Calculated properties

With PBE, we obtain for a 2D form of FeCl₃ a theoretical min. direct gap of 0.785 eV.